First-principles data

- amorphous SiO2 surface with an F coverage of 4.1 nm⁻², ligand transfer F* + HBr → Br* + HF, which hands Br to a top Si atom (originally bonded to 3 O and 1 F), in-plane supercell area: 1.45 nm2: ωB97M-V//r2SCAN+rVV10 (remark: r2SCAN+rVV10 missed its lab check on barriers; one patch of a glass that a learned potential made; the surface is metastable, as it has a lower form) activation barrier relative to the adsorbed state 2.05 eV, TS energy relative to separated reactants 1.70 eV, reverse activation energy from the adsorbed products 1.25 eV, overall energy barrier, desorption included (largest energy rise from any state to any later state) 2.05 eV